Calculated properties

PBE0-D3(BJ)/SMD//B3LYP-D4 run on the aqueous cleavage of the Si-C bond of Si(OSiH3)(OH)2-CH3 (a cluster model of a low-k organosilicate) by water (helped by ethylenediamine), 3 further explicit waters, etchant at 1 mol/L, associative path (remark: this method missed its lab check) finished: Gibbs energy of the reactant complex relative to the separated reactants (25 °C) = -2.7 kJ/mol, Gibbs energy of the first transition state relative to the separated reactants (Si-O forms and H transfer, 25 °C) = 60.7 kJ/mol, Gibbs energy of the intermediate relative to the separated reactants (adduct, 25 °C) = 48.9 kJ/mol, Gibbs energy of the second transition state relative to the separated reactants (Si-C breaks and H transfer, 25 °C) = 145.0 kJ/mol, Gibbs energy of the product complex relative to the separated reactants (25 °C) = -85.0 kJ/mol